{"formula": "F at the Σ3 (111) symmetric tilt boundary about [11̄0] in bcc Mo", "case": "interstitial, 2.91 solute atoms per nm²", "xc": "r2SCAN + Landauer transport", "remark": "this method missed its lab check on pure metals' clean boundaries; may not be converged", "excess specific resistance relative to the clean boundary [fΩ m²]": 0.085, "ASR (area-specific resistance) [fΩ m²]": 0.870, "mean electron reflectivity [%]": 51.3, "G/A (Landauer) [×10¹⁵ S/m²]": 0.5896}